Calculated properties

At the DFT-r2SCAN level, Ag$_{\mathrm{Ir}}$ in yttrium iridium silicide (Y$_{2}$IrSi) (C2, No. 5) (on 1 of 7 sublattice sites) shows a lattice parameter a of 4.133 Å, a b lattice parameter of 10.60 Å, a c of 4.052 Å, an avg. dopant–NN distance (2 neighbors) of 2.637 Å and a relative variation of the volume per atom of 0.903 %.

At the DFT-PBEsol level, a neutral S vacancy (3-fold site) in Zr5S8 (R-3m) (26-atom cell) shows an electronic density of states near the Fermi level (within about 0.4 eV) of 0.479 states/eV per atom.

According to DFT-r2SCAN, neutral Y$_{\mathrm{Ag}}$ in SrY$_{2}$Ag$_{2}$Al$_{7}$ intermetallic (C2/m, No. 12) (periodic cell with 36 atoms) has an electronic density of states near the Fermi level (within about 0.4 eV) of 0.388 states/eV per atom.

At the DFT-r2SCAN level, a (100)-oriented surface of yttrium copper antimonide (YCuSb$_{2}$) (P4/nmm, No. 129) (4.3 Å thick) shows a surface energy per unit area of 0.75 J/m^2.

At the vdW-DF-cx level, a (010)-oriented surface of Cs$_{2}$OsO$_{2}$F$_{4}$ (C2/m, No. 12) (9.5 Å thick) shows an EA of 3.76 eV.

At the DFT-r2SCAN level, Ti2Nb2CN3 (P4/mmm) shows a mean atomic volume of 10.3 A^3/atom.

At the DFT-HSE06 level, In$_{\mathrm{Mg}}$ (next to 6 Mg and 8 Y) in Mg$_{3}$Y$_{4}$Ga intermetallic (P4/mmm, No. 123) (on 1 of 12 sublattice sites) shows an electronic density of states near the Fermi level (within about 0.4 eV) of 0.632 states/eV per atom.

At the DFT-HSE06 level, a (110)-oriented surface of RuRh$_{2}$NiAl$_{4}$ intermetallic (P4mm, No. 99) (6.3 Å thick) shows an electronic density of states near the Fermi level (within about 0.2 eV) of 0.265 states/eV per atom.

According to DFT-HSE06, neutral v$_{\mathrm{Y}}$ in YTiIr$_{2}$Al intermetallic (I$\bar{4}$m2, No. 119) (25-atom supercell, referenced to the pure elements) (remark: doubtful: it includes the strain energy of another functional's geometry) has a formation enthalpy of 4.37 eV.

At the r2SCAN+SOC level, Cu$_{\mathrm{Rh}}$ (site 2 of 2) in La$_{8}$Rh$_{5}$Ag intermetallic (I$\bar{4}$, No. 82) (on 1 of 10 sublattice sites) shows an electronic density of states near the Fermi level (within about 0.4 eV) of 0.709 states/eV per atom.

At the r2SCAN+rVV10 level, neutral v$_{\mathrm{In}}$ in Ba$_{5}$Pt$_{2}$In intermetallic (Fmmm, No. 69) (32-atom supercell, referenced to the pure elements) shows a formation enthalpy of 1.73 eV.

According to DFT-HSE06, CsCl-type RhIn (Pm$\bar{3}$m, No. 221) has an electronic density of states near the Fermi level (within about 0.4 eV) of 0.402 states/eV per atom.

At the DFT-r2SCAN level, a Na-for-Sc substitution in thortveitite (scandium disilicate) (1 of 6 replaced) shows a substitution energy E$_{sub}$ of 9.55 eV.

According to DFT-r2SCAN, YLu$_{7}$N$_{4}$Bi$_{4}$ (I$\bar{4}$2m, No. 121) has a theoretical E$_{gap}$ of 0.00 eV.

At the DFT-PBEsol level, Sn$_{\mathrm{Ta}}$ (next to 12 Co and 4 Ta) in TiTa$_{3}$Co$_{8}$ intermetallic (P$\bar{4}$m2, No. 115) (on 1 of 6 sublattice sites) shows a substitution energy E$_{sub}$ of 0.69 eV.

At the DFT-PBEsol level, zirconium hafnium oxide (ZrHfO$_{4}$) (I4$_{1}$/a, No. 88) shows a Hill-averaged shear modulus G$_{H}$ of 76.01 GPa, an isotropic Young's modulus in the Voigt–Reuss–Hill (VRH) scheme of 202.2 GPa, a c$_{11}$ of 487.7 GPa, a c$_{12}$ of 132.5 GPa, a c$_{13}$ of 67.89 GPa and a c$_{33}$ of 324.1 GPa.